## surface reaction RhCl(CO)₂(ads) + Al(ads) → Rh(CO)₂(ads) + AlCl(ads) on Al/Rh-terminated RhAl(110)
RPBE//rev-vdW-DF2 results
remark: this method puts whole depositions too far uphill
ΔE_r (each adsorbed species calculated separately): -1.91 eV

## dissociation of adsorbed CH₃CH into adsorbed CH₃C and an adsorbed H atom on Si-terminated PtSi(011) (axes b < a < c)
optB88-vdW//rev-vdW-DF2 results
remark: not checked against measurements; the surface itself rearranges
ΔE_r (each adsorbed species calculated separately): 0.28 eV

## amorphous phase of HfO₂, reaction Hf-O + H2 → Hf-H + H-O of one molecule with one Hf-O bond, averaged over 3 representative bonds
r2SCAN on r2SCAN+rVV10 geometries results
remark: the same calculation in r2SCAN+rVV10 missed its lab check on reaction energies; a learned potential made the glass; the search is unsure in glasses with a metal; at some sites the attacked bond doesn't fully break
ΔE_rxn (vs. free molecule + empty glass, negative = favourable): 2.00 eV

## bare (110) face of tungsten, reaction MoCp2H2 → MoH(C5H5)2* + H* (MoCp2H2 = bis(cyclopentadienyl)dihydridomolybdenum) at a full inhibitor layer of (dimethylamino)trimethylsilane (bound by SiMe3(NMe2) → SiC5H14N* + ½ H2; 2.0 per nm²), surface cell area 1.48 nm²
optB88-vdW//r2SCAN+rVV10 results
remark: not checked against measurements; the inhibitors move aside, over an unknown barrier
adsorbed-product state energy with respect to the isolated reactants: -0.65 eV

## bare (0001) face of ruthenium, reaction HfCp2Cl2 → Hf(C5H5)2Cl* + Cl* (HfCp2Cl2 = dichlorobis(cyclopentadienyl)hafnium), surface cell area 1.01 nm²
rev-vdW-DF2//r2SCAN+rVV10 results
remark: not checked against measurements; other bonds change too
adsorbed-product state energy with respect to the isolated reactants: -2.12 eV

## the reaction Hf(NH)Cl4* → HfCl4* + NH* on Hf/N-terminated HfN(100)
rev-vdW-DF2 results
remark: this method puts whole depositions too far uphill; the program warned about an electronic state
ΔE_r (each adsorbed species calculated separately): 1.02 eV

## amorphous Si₃N₄, surface groups: 4.3 NH₂/nm² + 4.3 NH/nm², reaction N-H* + BCl3 → N-BCl2* + HCl, surface cell area 1.16 nm²
r2SCAN+rVV10 results
remark: not checked against measurements; its edge-sharing tetrahedra may be unusually reactive; one patch of a glass that a learned potential made; the adsorbed by-product has given its proton to another atom; the slab has a lower form
adsorbed-product state energy with respect to the isolated reactants: -1.43 eV
desorption energy of the gaseous by-product: 0.89 eV

## Mo(110) surface, no adsorbates or surface termination groups, reaction MoCl5 → MoCl4* + Cl* (dissociative adsorption), 1.12 nm² supercell
RPBE//r2SCAN+rVV10 results
remark: not checked against measurements; other bonds change too
reaction energy relative to the separated reactants: -4.95 eV

## H₂O(a) → OH(a) + H(a) on the Rh(111) facet
r2SCAN+rVV10//rev-vdW-DF2 results
remark: not checked against measurements; the slab's lower magnetic state isn't used
ΔE_r (each adsorbed species calculated separately): -0.17 eV

## CF₃CO(a) → CF₂CO(a) + F(a) on the Ir(211) facet
rev-vdW-DF2 results
remark: not checked against measurements
ΔE_r (each adsorbed species calculated separately): -0.20 eV

## SiFI* → SiF* + I* on Ni/Si-terminated NiSi(111)
RPBE//rev-vdW-DF2 results
remark: not checked against measurements; the surface itself rearranges; an adsorbate has partly split
ΔE_r (each adsorbed species calculated separately): -0.84 eV

## m-ZrO₂(1̄11) hydroxylated with 4.5 bridging OH nm⁻², reaction O-H* + HfCp2Cl2 → O-Hf(C5H5)Cl2* + CpH (HfCp2Cl2 = dichlorobis(cyclopentadienyl)hafnium), surface cell area 1.33 nm²
optB88-vdW//r2SCAN+rVV10 results
remark: not checked against measurements; other bonds change too; the gaseous product is hardly bound there
adsorbed-product state energy with respect to the isolated reactants: -0.94 eV

## 2×1 reconstruction of the clean Si(001) surface, reaction GeCl2(g) → GeCl2* (addition to dangling bonds; the Ge atom bridges the two sites) at the two atoms of one dimer (bare Ge and bare Ge), 2.36 nm² supercell
r2SCAN+rVV10 results
remark: not checked against measurements
reaction energy relative to the separated reactants: -1.36 eV

## methylated a-SiO₂ slab modeling SiOCH, bearing 2.8 Si-CH₃ groups and 1.4 OH groups per nm², reaction O-H* + MoOCl4 → O-MoOCl3* + HCl, surface cell area 1.45 nm²
HSE06-D3(BJ)//r2SCAN+rVV10 results
remark: not checked against measurements; one patch of a glass that a learned potential made; the slab may have a lower form
adsorbed-product state energy with respect to the isolated reactants: -0.60 eV
ΔE, separated reactants → separated products: -0.42 eV
desorption energy of the gaseous by-product: 0.18 eV

## formation of N(CH₃)₂* and SiCl* from SiClN(CH₃)₂* on (101̄1)-oriented hexagonal MoSi₂ with a terminating Si layer
rev-vdW-DF2 results
remark: not checked against measurements
ΔE_r (each adsorbed species calculated separately): 0.00 eV

## the reaction Al(CH3CH(CH2)CH3)Br* → AlBr* + CH3CH(CH2)CH3* on Al-terminated Al3Ta(110)
r2SCAN+rVV10//rev-vdW-DF2 results
remark: this method puts whole depositions too far uphill; the surface itself rearranges
ΔE_r (each adsorbed species calculated separately): 0.82 eV